Task: estimate the r²SCAN+rVV10 result for the reaction Ge2H6(g) → GeH3* + GeH3* (dissociative adsorption) at the two atoms of one dimer (bare Si and bare Si) on H-passivated Si(001)-2×1, except at the reaction site, with a single C atom in the closest non-bonded top-layer site of the same type (2.36 nm² simulation cell) (remark: not checked against measurements; other bonds change too; the product isn't quite the equation's).
Answer: reaction energy (from the separated reactants to the product) -1.40 eV

Task: estimate the ωB97M-V//ωB97X-D3(BJ) result for gaseous Mn(O2CH)2 (name: bis(formato)manganese).
Answer: change in the cation's energy on relaxing from the neutral's geometry -1.59 eV

Task: estimate the PBEsol on rescaled r²SCAN geometries result for an isolated [110] wire in vacuum, 0.63 nm in diameter, of Cu in Fm-3m, no. 225 (longitudinal transport at 300 K, 7 atoms per period) (remark: not checked against measurements).
Answer: ballistic conductance 5.99 G₀, ballistic conductance per cross-sectional area 1.48 ×10¹⁵ S/m², ratio to the bulk's ballistic conductance per area 1.25 and ratio to the bulk's conductivity (at the same constant relaxation time) 1.16

Task: estimate the ωB97X-D3(BJ) result for the reactant complex of the gas-phase ligand exchange WH2Cp2 + Al(CH3)3 → WH2(CH3)Cp + Al(CH3)2Cp (singlet).
Answer: entropy at 298 K and 1 bar relative to the separated reactants -196.1 J/(mol K), W-Al distance (additional bond between the two reactants) 2.94 Å, W-Al Mayer bond order (additional bond between the two reactants) 0.26, H-Al distance (additional bond between the two reactants) 2.04 Å, H-Al Mayer bond order (additional bond between the two reactants) 0.17 and total Hirshfeld charge on the first reactant's atoms 0.41 e